We ran DFT-PBEsol on a neutral Sc interstitial in MgY3Sc3Se8 in R-3m (30-atom cell) and found that its density of electronic states g(E) within roughly 0.4 eV on either side of the Fermi level is 0.443 states/eV per atom.
We ran r2SCAN+rVV10 on a sheet of NbW4S8Se2 in Cm (2 layers) and found that its nearest-neighbor distance averaged over all atoms is 2.424 Å, its separation of the outermost nuclei along the surface normal is 9.679 Å and its average spacing between adjacent layers is 6.211 Å.